Simulation summary

* Pb2ZnTeO6 (R-3): DFT-HSE06 computed band gap 2.82 eV
* AgAsS2 (Cmc21, orthorhombic): r2SCAN, of the electrons alone, at long wavelengths birefringence 0.469, refractive index 3.200 [measured: AgAsS2 (smithite, C2/c): refractive index = 3.27 (at 589 nm, single value for biaxial crystal); AgAsS2 (trechmannite, R-3): size of the birefringence = 0.05 (at 589 nm)]
* thallium indium ditelluride (TlInTe2) (Fd-3m, cubic): DFT-r2SCAN formation energy -0.39 eV per atom
* rhombohedral rubidium germanium bromide: at 0 K, r2SCAN largest clamped Pockels coefficient r 35.43 pm/V, largest clamped n³r 318.6 pm/V, clamped n³r over the permittivity along the field in the best direction 21.42 pm/V
* ThFe2 (Fd-3m, cubic): DFT-r2SCAN formation energy 0.12 eV per atom
* BaYAuTe3 (Cmcm), gap: HSE06, wavelength: 589, thickness: 500: r2SCAN with independent particles and HSE06's gap spread of the onset of absorption between polarisations 0.63 eV, absorption coefficient at 589 nm 3.27 per μm, limiting solar efficiency of a film 500 nm thick 18.4 %, electronic permittivity by independent particles 8.61
* SrS3O10 (P1): r2SCAN+rVV10 lowest optical vibration 66 cm⁻¹, highest vibration at Γ, with the longitudinal shift 1450 cm⁻¹, total width of the hyperbolic ranges 490 cm⁻¹, lowest polar vibration 66 cm⁻¹
* PtTe (R-3m, rhombohedral): r2SCAN+rVV10 spin polarisation of the current, negative for the minority spin 0.0 %, root-mean-square Fermi velocity 8.70 10⁵ m/s, lowest plasma frequency of any direction 5.00 eV, resistivity times mean free path 11.5 10⁻¹⁶ Ω m², resistivity times mean free path, along the best axis 10.0 10⁻¹⁶ Ω m², resistivity times mean free path, along the worst axis 16.9 10⁻¹⁶ Ω m²
* InNb6Se2S6 (P-3, trigonal): r2SCAN+rVV10, from the Fermi surface mean plasma frequency 2.49 eV
* Cs2AgGaF6 (P63mc, hexagonal): r2SCAN+rVV10 formation energy -2.74 eV per atom
* lithium fluoroborate (LiBF4) (Cmcm, orthorhombic): r2SCAN+rVV10 density 2.68 g/cm³, cohesive energy 5.12 eV/atom [measured: LiBF4 (P3121): density = 1.967 g/cm³]
* (HF)4(ClF) (P21, monoclinic): r2SCAN+D4 formation energy -1.42 eV per atom
* Pt4Be3 (I4/mmm, tetragonal): DFT-r2SCAN phonon-limited resistivity at 300 K along the best direction in r2SCAN 6.02 μΩ cm, ratio of the highest to the lowest resistivity by direction in r2SCAN 1.6, phonon-limited resistivity at 77 K by Ziman's formula in r2SCAN 1.15 μΩ cm, rise of the phonon-limited resistivity with temperature at 300 K in r2SCAN 0.38 % per K, Drude lifetime of the electrons at 300 K in r2SCAN 18.7 fs, plasma energy in r2SCAN 6.18 eV
* TlPbSCl (P-1, triclinic): r2SCAN+rVV10 volume 28.1 Å³ per atom
* TiRhSn (F-43m): r2SCAN+rVV10 net magnetic moment 0.33 μB per atom
* TaPt3 (Pmma, orthorhombic): DFT-r2SCAN root-mean-square Fermi velocity 3.49 10⁵ m/s
* Cs2PdI3Cl3 (R3m, rhombohedral): r2SCAN+rVV10 density 4.53 g/cm³, energy above competing phases 45 meV/atom, cohesive energy 2.80 eV/atom
* KNb4O6 (P4/mmm, tetragonal): DFT-r2SCAN phonon-limited resistivity at 300 K along the best direction 53.27 μΩ cm
* ZnAu2O4 (C2/c, monoclinic): DFT-r2SCAN net magnetic moment 0.00 μB per atom
* BaZr(AsO4)2 (C2/m, monoclinic): DFT-HSE06 computed least direct gap 5.74 eV
* D022-TiGa3 (I4/mmm): r2SCAN+rVV10 net magnetic moment 0.00 μB per atom
* Hf2NbHS6 (R3m, rhombohedral): DFT-HSE06 computed least direct gap 2.15 eV
* Zn3Ga2Se6 (R3): phonons at Γ and the response to a field (r2SCAN) static permittivity, as AMSET was given it 9.7, polar phonon's effective energy 27 meV
* CaIr3B4 (P63/m, hexagonal): DFT-PBEsol spin polarisation of the current, negative for the minority spin 0.0 %, ratio of the highest to the middle plasma frequency 2.9
* MgIr4Al3 (Cmmm, orthorhombic): DFT-r2SCAN plasma energy in r2SCAN 5.94 eV, resistivity at 300 K of a square wire 8 nm wide in r2SCAN 13.3 μΩ cm, phonon-limited resistivity at 77 K by Ziman's formula in r2SCAN 0.23 μΩ cm, rise of the phonon-limited resistivity with temperature at 300 K in r2SCAN 0.39 % per K, Drude lifetime of the electrons at 300 K in r2SCAN 84.1 fs, ratio of the highest to the lowest resistivity by direction in r2SCAN 1.08
* Rb2Cd2O3 (P21/c, monoclinic): DFT-r2SCAN volume 19.4 Å³ per atom
* AsTeI (C2/m): DFT-HSE06 computed band gap 0.98 eV
* Rb2BiF5 (P4/mmm, tetragonal): DFT-r2SCAN net magnetic moment 0.00 μB per atom
* 1T-PdSe2 (P-3m1), wavelength: 633, thickness: 10: r2SCAN, for the best-conducting or the mean polarisation energy of the lowest plasmon for the best-conducting or the mean polarisation 5.71 eV
* Cs3Nb(O2)4 (I-42m, tetragonal): r2SCAN with independent particles and HSE06's gap, at 589 nm birefringence at 589 nm, if that lies below the direct gap 0.066, refractive index at 589 nm, if that lies below the direct gap 1.75
* CsRbO (R3m, rhombohedral): r2SCAN+rVV10 net magnetic moment 0.00 μB per atom
* potassium cuprate(III) (KCuO2) (Cmcm, orthorhombic): an independent-particle absorption spectrum (r2SCAN, shifted to HSE06's gap) electronic permittivity by independent particles 3.49, long-wave birefringence by independent particles 0.609, long-wave refractive index by independent particles 1.87, Abbe number 13.7, computed height of the onset of absorption above the band gap 0.56 eV